## MnSb2S4 [P-1], N atom occupying a S lattice site (N_S) (site 2 of 4), sublattice concentration 1/16
rVV10 results
remark: not the ground state; doubtful: the cells may differ in a second way, such as a distortion that only some of them made, so their differences needn't come from the stated change
substitution energy: 1.64 eV

## PtNiCu2 intermetallic [I-4m2], Co atom occupying a Cu lattice site (Co_Cu) (site 1 of 2), x_Co = 25%
PBEsol results
remark: doubtful: the average over energy may be far from the value at the Fermi level itself, and can even change the other way
density of states within about 0.4 eV of the Fermi level: 1.097 states/eV per atom

## PdAu3Cu2In3 intermetallic [P-62m]
PET-MAD-S 1.6 (machine-learned potential) results
elastic constant C44: 14.52 GPa
Poisson's ratio (Hill average): 0.407
longitudinal speed of sound in a polycrystal: 3.089 km/s
transverse speed of sound in a polycrystal: 1.225 km/s
elastic Debye temperature: 159.7 K

## MoIr5 intermetallic [C2/m]
r2SCAN+SOC results
computed band gap: 0.00 eV

## yttrium zirconium oxide (Y6ZrO12) [R-3], neutral O vacancy (V_O) (next to 3 Y and 1 Zr), supercell size: 38 atoms, reference: pure elements
PBEsol results
defect formation energy: -0.14 eV

## Sc2RuAgC [P4/mmm], Si substituting for C, 1 in 6
r2SCAN results
lattice constant a: 4.652 Å
lattice constant c: 3.942 Å
mean distance from the doped site to its 2 nearest neighbours: 2.233 Å
change in volume per atom: 5.176 %

## CoPdNi intermetallic [C2/m], (0 0 1) surface, thickness t = 10.1 Å
r2SCAN results
density of states within about 0.2 eV of the Fermi level: 0.747 states/eV per atom
spin polarisation near the Fermi level: -65.56 %
largest spin moment on one atom: 2.159 μB

## vanadium iron germanide (V4FeGe3) [I4/mcm], (1 0 1) surface, thickness t = 8.5 Å
r2SCAN+rVV10 results
remark: doubtful
density of states within about 0.2 eV of the Fermi level: 0.572 states/eV per atom
spin polarisation near the Fermi level: -4.96 %
largest spin moment on one atom: 2.917 μB

## IrCuAl6 intermetallic [P4/mmm], Mn atom occupying a Cu lattice site (Mn_Cu), sublattice concentration 1/4
PET-OMat-S (machine-learned potential) results
substitution energy: -0.75 eV

## LaIrAl6 intermetallic [P4/mmm], Ge atom occupying an Al lattice site (Ge_Al) (9-fold site), sublattice concentration 1/24
PBEsol results
substitution energy: 0.31 eV

## NiTeO4 [Imma], (1 1 0) surface, thickness t = 8.5 Å
HSE06 results
remark: not the ground state
net moment: 0.17 μB per atom

## lanthanum silver antimonide (LaAg3Sb2) [P-3m1]
r2SCAN+D3(BJ) results
energy of formation: -0.50 eV per atom

## Cd3Zn5S5Se3 [Cm], As substituting for Se (next to 2 Cd and 2 Zn), 1 in 6
r2SCAN+D3(BJ)-ATM results
computed widest gap near the Fermi level: 1.230 eV
computed gap between filled and empty levels: 0.000 eV

## corundum-type In2O3 [R-3c], vanadium atom occupying an In lattice site, sublattice concentration 1/16
r2SCAN results
computed widest gap near the Fermi level: 2.009 eV
computed gap between filled and empty levels: 0.000 eV
observed: undoped In2O3 (corundum type, R-3c): band gap = 3.0 eV (approximate)

## ThPb3 intermetallic, thin film exposing the (111) face, thickness ~11 Å, In replacing the outermost Pb atoms
PBEsol results
mean distance to the nearest neighbour: 3.259 Å
height between the outermost atoms: 8.426 Å
distance from a replaced site to the nearest atom of the rest of the film: 3.413 Å

## Sb2Se2Te [R-3m], I atom occupying a Te lattice site (I_Te), sublattice concentration 1/7
r2SCAN+D3(BJ) results
computed widest gap near the Fermi level: 0.579 eV
computed gap between filled and empty levels: 0.000 eV

## Ca2PtPdSn4 intermetallic [Amm2], Au atom occupying a Pd lattice site (Au_Pd), sublattice concentration 1/4
HSE06 results
density of states within about 0.4 eV of the Fermi level: 0.275 states/eV per atom

## Hf5In2 [P-1]
r2SCAN results
density of states within about 0.4 eV of the Fermi level: 0.869 states/eV per atom

## CoAuSn4 intermetallic [P4/mmm], (1 0 1) surface, thickness t = 3.7 Å
HSE06 results
computed band gap: 0.00 eV

## TiMo3Se2Te6 [P3m1], neutral Se vacancy (V_Se) (next to 3 Ti), simulation box of 36 atoms
LDA results
density of states within about 0.4 eV of the Fermi level: 0.184 states/eV per atom

## InGaTeS [Pm]
PET-OMAD-S+D3(BJ) (machine-learned potential) results
energy of formation: -0.38 eV per atom

## Nb6PtAl [Pm-3], Si substituting for Al, 1 in 4
r2SCAN results
density of states within about 0.4 eV of the Fermi level: 1.094 states/eV per atom

## Eu3Cu2Zn2P4 [P-3m1], As substituting for P (4-fold site), 1 in 12
r2SCAN results
density of states within about 0.4 eV of the Fermi level: 1.444 states/eV per atom
spin polarisation near the Fermi level: 97.66 %
net spin moment of the cell: 63 μB
largest spin moment on one atom: 6.861 μB

## Mn3FePt2Al6 [I4mm]
BEEF-vdW results
density of states within about 0.4 eV of the Fermi level: 0.662 states/eV per atom
spin polarisation near the Fermi level: -53.73 %
largest spin moment on one atom: 1.756 μB